Calculated properties

PBEsol gives the cadmium impurity atom on the (111) facet of nickel (Ni) [Fm-3m] (Cd dopant occupying a surface Ni lattice site in the middle of the terrace, one dopant per 7.3 Å step length, non-reconstructed (332) vicinal slab, 11.3 Å terraces, close-packed B-step with a triangular microfacet) a μ(Cd) of 0.0 μB.